DFT results

Calculations on an N atom (bonded to H, C and N) of intact adsorbed 1,2,4-triazole on pristine Cu(111) (θ = 1.14 nm⁻²) with PBEsol ΔSCF on r2SCAN+rVV10 geometries (remark: its lab check passed, but had no case like this) yield a core-level N 1s binding energy (from the Fermi level, calibrated to one measured line) of 401.34 eV.

With r2SCAN ΔSCF on r2SCAN+rVV10 geometries, we obtain for an N atom (bonded to H, and to N of the surface; accepting 2 H bonds from N) of intact adsorbed NH on β-Si3N4(0001) with 6.0 NH2 and 6.0 NH per nm² (coverage 0.67 per nm²) (remark: its lab check passed, but had no case like this; at best metastable, as a reacted form is lower) a core-level N 1s binding energy (from the vacuum level of the adsorbate-free surface, calibrated to one measured line) of 401.57 eV, a core-level N 1s binding-energy shift (relative to the substrate's own line) of 1.15 eV, an initial-state part of the N 1s shift (relative to the substrate's own line) of 0.43 eV and a final-state (screening) part of the N 1s shift (relative to the substrate's own line) of 0.72 eV.

Calculations on an N atom (bonded to 2 C and Hf; accepting an H bond from O; one of 2 alike) of intact adsorbed Hf(NMe2)4 on InGaZnO₄ (amorphous, 6.9 surface OH per nm²) (θ = 0.86 nm⁻²) with r2SCAN ΔSCF on r2SCAN+rVV10 geometries (remark: its lab check passed, but had no case like this; one small patch, and a learned potential made the glass; the surface is metastable, as it has a lower form) yield a core-level N 1s binding energy (from the vacuum level of the adsorbate-free surface, calibrated to one measured line) of 402.50 eV.

With HSE06 ΔSCF on r2SCAN+rVV10 geometries, we obtain for an N atom (in C6H18HfN3; bonded to 2 C and Hf, and to Hf of the surface; one of 2 alike) of the adsorbed product of the step Hf(NMe2)4 → Hf(NMe2)3* + NMe2* on clean (1̄11)-oriented monoclinic HfO₂ surface (θ = 0.76 nm⁻²) (remark: its lab check passed, but had no case like this; the product may have lower forms) a core-level N 1s binding energy (from the vacuum level of the adsorbate-free surface, calibrated to one measured line) of 403.36 eV.

With RPBE ΔSCF on r2SCAN+rVV10 geometries, we obtain for an N atom (bonded to 2 C and Hf) of intact adsorbed HfCp(NMe2)3 on p(2×1)-O/Mo(110) (0.5 ML, threefold hollow) (θ = 0.89 nm⁻²) (remark: its lab check passed, but had no case like this; at best metastable, as a reacted form is lower; the hole is probably overscreened in this small cell) a core-level N 1s binding energy (from the Fermi level, calibrated to one measured line) of 397.88 eV.

Calculations on an N atom (in C6H19AlN3; bonded to 2 C and Al; accepting an H bond from O) of reacted Al(NMe2)3 (turned into C6H19AlN3 (with H from the slab, on O)) on α-cristobalite SiO2(101) with 4.9 single silanols per nm² (coverage 0.61 per nm²) with HSE06 ΔSCF on r2SCAN+rVV10 geometries (remark: its lab check passed, but had no case like this; other products may be lower) yield a core-level N 1s binding energy (from the vacuum level of the adsorbate-free surface, calibrated to one measured line) of 403.92 eV.

With RPBE ΔSCF on r2SCAN+rVV10 geometries, we obtain for an N atom (bonded to 2 C) of gaseous N,N'-di-tert-butylacetamidine (HtBu-amd) (isolated molecule) a core-level N 1s binding energy (from the vacuum level, calibrated to one measured line) of 402.47 eV and a core-level N 1s binding-energy shift (relative to N bonded to 3 H in gaseous NH3) of -3.05 eV.

Calculations on a surface N atom (bonded to 2 H and Al, and to Mo of the adsorbate; 0.1 Å above the adsorbate-free surface's top heavy atom) beside the adsorbed product of the step N-H* + MoO2Cl2 → N-MoO2Cl* + HCl on NH₂/H-terminated AlN(101̄0) (one NH₂ on each top-layer Al, one H on each top-layer N) (θ = 1.08 nm⁻²) with HSE06 ΔSCF on r2SCAN+rVV10 geometries (remark: its lab check passed, but had no case like this; the product may have lower forms) yield a core-level N 1s binding energy (from the vacuum level of the adsorbate-free surface, calibrated to one measured line) of 402.79 eV and a core-level N 1s binding-energy shift (relative to the substrate's own line) of 1.86 eV.

Calculations on an N atom (bonded to 2 C and Si) of intact adsorbed SiH3(NiPr2) on bare Si(100) in the p(2×2) buckled-dimer reconstruction (θ = 0.85 nm⁻²) with r2SCAN ΔSCF on r2SCAN+rVV10 geometries (remark: its lab check passed, but had no case like this; at best metastable, as a reacted form is lower) yield a core-level N 1s binding energy (from the vacuum level of the adsorbate-free surface, calibrated to one measured line) of 403.73 eV.

With PBEsol ΔSCF on r2SCAN+rVV10 geometries, we obtain for an N atom (in C9H24N3Zr; bonded to 2 C and Zr, and to Zr of the surface; one of 2 alike) of the adsorbed product of the step O-H* + Zr(NEtMe)4 → O-Zr(NEtMe)3* + HNEtMe on ZrO₂(1̄11) (monoclinic, hydroxylated, bridging OH at 4.5 nm⁻²) (θ = 0.75 nm⁻²) (remark: its lab check passed, but had no case like this; the product may have lower forms) a core-level N 1s binding energy (from the vacuum level of the adsorbate-free surface, calibrated to one measured line) of 402.64 eV.

Calculations on an N atom (in C4H12N2Si; bonded to 2 C and Si, and to Ru of the surface) of reacted SiH2(NMe2)2 (split into C4H12N2Si (on O and Ru) and 2 × H (on Ru)) on Ru(0001), with a quarter layer of O in hcp hollows (2×2) (coverage 0.99 per nm²) with PBEsol ΔSCF on r2SCAN+rVV10 geometries (remark: its lab check passed, but had no case like this; other products may be lower) yield a core-level N 1s binding energy (from the Fermi level, calibrated to one measured line) of 398.84 eV.

With PBEsol ΔSCF on r2SCAN+rVV10 geometries, we obtain for a surface N atom (bonded to 4 Ga; 0.9 Å below the surface's top heavy atom; one of 6 alike) of clean (101̄0)-oriented GaN surface (remark: its lab check passed, but had no case like this) a core-level N 1s binding energy (from the vacuum level, calibrated to one measured line) of 402.48 eV and a core-level N 1s binding-energy shift (relative to the substrate's own line) of 0.40 eV.

Calculations on an N atom (bonded to H and 2 C) of intact adsorbed pyrrole on CoSi₂(111) (bare, Si-Co-Si termination) (θ = 0.91 nm⁻²) with PBEsol ΔSCF on r2SCAN+rVV10 geometries (remark: its lab check passed, but had no case like this) yield a core-level N 1s binding energy (from the Fermi level, calibrated to one measured line) of 399.93 eV.

Calculations on an N atom (bonded to 2 Si and 2 Ti of the surface) of adsorbed atomic N on clean C54-TiSi₂(001) (θ = 0.64 nm⁻²) with RPBE ΔSCF on r2SCAN+rVV10 geometries (remark: its lab check passed, but had no case like this; the thin slab distorts; the surface is metastable, as it has a lower form) yield a core-level N 1s binding energy (from the Fermi level, calibrated to one measured line) of 396.75 eV.

With r2SCAN ΔSCF on HSE06 geometries, we obtain for the mean line of the regular N atoms inside the GaN in a stack of SiO₂/GaN stack with interfaces on the polar GaN faces (remark: one small model of the interface) a core-level N 1s binding energy (from the valence band maximum of GaN, calibrated to one measured line) of 395.77 eV.

With HSE06 ΔSCF on r2SCAN+rVV10 geometries, we obtain for an N atom (bonded to H and 2 C, and to Al of the surface) of intact adsorbed HNMe2 on amorphous Al2O3 with 7.2 F per nm² (coverage 0.90 per nm²) (remark: its lab check passed, but had no case like this; one small patch, and a learned potential made the glass; the surface is metastable, as it has a lower form) a core-level N 1s binding energy (from the vacuum level of the adsorbate-free surface, calibrated to one measured line) of 407.33 eV.